DFT results

LAK ΔSCF on r2SCAN geometries predicts that an O atom (neighbours Ga at 1.84 Å (which has 4 O), Ga at 1.86 Å (4 O), Zn at 2.06 Å (4 O); 3.56 Å from the defect) at an O vacancy holding one H (charge -1; as H on metal; the missing O was bonded to 2 In, 1 Ga and 1 Zn; nearest metals Ga at 1.8 Å, Zn at 1.9 Å, In at 2.3 Å, In at 3.5 Å and In at 3.6 Å) in InGaZnO$_{4}$ (amorphous, quench rate = 270 K/ps) (remark: not checked against measurements; a learned potential made the glass; metals trap two of the electrons, and in HSE06 such forms are almost never as stable as charge +1; includes a lasting rearrangement of the glass; without the cell's charged background, about 0.2 eV higher per unit of positive charge) has an O 1s binding energy relative to the average for oxygen in the defect-free film of -0.08 eV.
r2SCAN ΔSCF on r2SCAN+rVV10 geometries gives an O atom (in C5H8O2; bonded to C, and to Si of the surface; accepting an H bond from O) of reacted acetylacetone (enol) (turned into C6H11O2 (with CH3 from the slab, on Si)) on α-cristobalite SiO2(101) with 2.4 OSiMe3 and 2.4 OH per nm² (coverage 0.61 per nm²) (remark: not checked against measurements; one of several forms of this termination; other products may be lower) an O 1s binding energy shift relative to O bonded to C in gas-phase acetylacetone of -0.61 eV, an initial-state part of the O 1s shift (relative to O bonded to C in gaseous Hacac) of 0.08 eV and a final-state (screening) part of the O 1s shift (relative to O bonded to C in gaseous Hacac) of -0.69 eV.